r2SCAN gives GdAl3 intermetallic in Pm-3m a cell volume per atom of 19 Å³/atom.
HSE06 predicts that Cu2MgSiTeSe3 in Pmn21 has a cell volume per atom of 24 Å³/atom.
r2SCAN+rVV10 predicts that K3U4O12 in Im-3m (remark: the magnetic order is undecided) has a net magnetic moment μ of 0.0 μ_B/atom.
r2SCAN+rVV10 predicts that Gd5Pb3 in P63/mcm has a crystal elongation from the Wulff construction of 1, an ECS flatness of 1.16, a surface area fraction of the dominant form on the equilibrium crystal shape of 39 %, a ⟨γ⟩_Wulff of 1.154 J/m2, an energy of formation of a 5 nm nanocrystal of -0.446 eV atom⁻¹ and a sphericity of the Wulff shape of 0.97.
r2SCAN gives the (1 1 0) face of Hf2CoCuSn2 intermetallic in I-42d (without spin polarization) a surface energy σ of 2.0 J/m2.
r2SCAN predicts that rubidium zinc sulfide (Rb2Zn3S4) in Ibam has a crystallographic density Dx of 3.80 g/cm3, a formation energy with respect to competing phases of -24 meV atom⁻¹ and a cohesive energy of 3.11 eV atom⁻¹.
r2SCAN gives holmium rhodium silicide (Ho2Rh3Si5) in Ibam (remark: 4f moments left out) a net magnetic moment μ of 0.0 μ_B/atom.
r2SCAN+D4 predicts that ZrTa2Se6 in P-31m has a B0 of 37 GPa.